Simulation summary

Task: estimate the rev-vdW-DF2 result for hexagonal tungsten monocarbide.
Answer: near-Fermi-level density of states (DOS, window half-width ≈ 0.4 eV) 0.158 states/eV per atom

Task: estimate the BLYP result for a lanthanum-for-strontium substitution (La_Sr) in Ba2SrCa (P4/mmm) (1 out of 8).
Answer: near-Fermi-level density of states (DOS, window half-width ≈ 0.4 eV) 1.329 states/eV per atom

Q: What does r2SCAN+SOC give for LaPtPdIn (R3m)?
A: The near-Fermi-level density of states (DOS, window half-width ≈ 0.4 eV) is 0.476 states/eV per atom.

Q: What does optB86b-vdW give for Sr2Pd6Sn (C2/m)?
A: The near-Fermi-level density of states (DOS, window half-width ≈ 0.4 eV) is 0.363 states/eV per atom.

Q: What does MN15-L give for α-TiCr2?
A: The near-Fermi-level density of states (DOS, window half-width ≈ 0.4 eV) is 0.590 states/eV per atom.

Task: estimate the PBEsol+SOC result for a zinc-for-cobalt substitution (Zn_Co) in CsCo2Se2 (I4/mmm) (25% Zn doping).
Answer: near-Fermi-level density of states (DOS, window half-width ≈ 0.4 eV) 0.683 states/eV per atom

Q: What does r²SCAN give for a neutral missing molybdenum atom (v_Mo) (site 1 of 2) in TaWMo2N4 (C2) (24 atoms/cell)?
A: The near-Fermi-level density of states (DOS, window half-width ≈ 0.4 eV) is 0.329 states/eV per atom.

Task: estimate the GGA-PBEsol result for CaV3O8 (C2/m).
Answer: near-Fermi-level density of states (DOS, window half-width ≈ 0.4 eV) 0.314 states/eV per atom, spin polarization around the Fermi energy 83.52 %, G_Hill 38.94 GPa, aggregate Young's modulus Y (VRH) 98.58 GPa, largest single-site spin moment (m_max) 0.709 μB and Voigt-Reuss-Hill Poisson ratio ν_VRH 0.266

Q: What does GGA-PBEsol give for a neutral hydrogen interstitial defect (H_i) in ZrCuGaGe (P4/nmm) (32 atoms/cell)?
A: The near-Fermi-level density of states (DOS, window half-width ≈ 0.4 eV) is 0.436 states/eV per atom.

Task: estimate the HSE result for a neutral Si-on-Ti antisite in HfTiSi4 (Pmma) (48-atom cell).
Answer: near-Fermi-level density of states (DOS, window half-width ≈ 0.4 eV) 0.201 states/eV per atom

Task: estimate the rVV10 result for a cadmium-for-vanadium substitution (Cd_V) (site 2 of 2) in V2TiMoS8 (Pmm2) (1 out of 4).
Answer: near-Fermi-level density of states (DOS, window half-width ≈ 0.4 eV) 0.577 states/eV per atom, spin polarization around the Fermi energy 22.53 %, total spin moment ms of the cell 4.234 μB and largest single-site spin moment (m_max) 0.887 μB

Task: estimate the r²SCAN result for a copper-for-cobalt substitution (Cu_Co) in V6RuCo (Pm-3) (1 out of 4).
Answer: near-Fermi-level density of states (DOS, window half-width ≈ 0.4 eV) 0.863 states/eV per atom

Task: estimate the rVV10 result for 4H-NbSe2 (P-6m2).
Answer: near-Fermi-level density of states (DOS, window half-width ≈ 0.4 eV) 0.749 states/eV per atom

Task: estimate the HSE12 result for Mg substituting for Cu in Cu2HgSnS2Te2 (C2) (1 in 8).
Answer: near-Fermi-level density of states (DOS, window half-width ≈ 0.4 eV) 0.164 states/eV per atom

Q: What does HSE give for ZrNbAlC (P63mc)?
A: The near-Fermi-level density of states (DOS, window half-width ≈ 0.4 eV) is 0.267 states/eV per atom.

Task: estimate the r²SCAN result for a neutral missing titanium atom (v_Ti) (site 2 of 2) in Ti4GaAlN2 (P-6m2) (32 atoms/cell).
Answer: near-Fermi-level density of states (DOS, window half-width ≈ 0.4 eV) 0.387 states/eV per atom

Task: estimate the r²SCAN result for Ti5VAu2 (P-4m2).
Answer: near-Fermi-level density of states (DOS, window half-width ≈ 0.4 eV) 0.894 states/eV per atom

Task: estimate the BLYP result for a neutral missing copper atom (v_Cu) in AgCu2Al2 (P4/mbm) (40 atoms/cell).
Answer: near-Fermi-level density of states (DOS, window half-width ≈ 0.4 eV) 0.257 states/eV per atom

Q: What does r2SCAN+SOC give for a germanium-for-titanium substitution (Ge_Ti) in L21 TiCu2Al (1 out of 8)?
A: The near-Fermi-level density of states (DOS, window half-width ≈ 0.4 eV) is 0.350 states/eV per atom.

Q: What does r2SCAN+SOC give for a bismuth-for-niobium substitution (Bi_Nb) in Nb4O5 (P42/nmc) (1 out of 16)?
A: The near-Fermi-level density of states (DOS, window half-width ≈ 0.4 eV) is 0.309 states/eV per atom.

Q: What does r²SCAN give for Cu3SbTe4 (Fmm2)?
A: The near-Fermi-level density of states (DOS, window half-width ≈ 0.4 eV) is 0.352 states/eV per atom.

Q: What does HSE03 give for Pt substituting for Co in Ru2IrCo (P-6m2) (12.5% Pt)?
A: The near-Fermi-level density of states (DOS, window half-width ≈ 0.4 eV) is 0.740 states/eV per atom.

Q: What does r²SCAN give for Mg2La4Ir5RhGa8 (I-42m)?
A: The near-Fermi-level density of states (DOS, window half-width ≈ 0.4 eV) is 0.656 states/eV per atom and the enthalpy of mixing ΔH_mix from the P-4m2 end members MgLa2Ir3Ga4 and MgLa2Rh3Ga4 is 0.934 meV/atom.

Task: estimate the r²SCAN result for Sr2Pd3AlSi4 (C222).
Answer: near-Fermi-level density of states (DOS, window half-width ≈ 0.4 eV) 0.352 states/eV per atom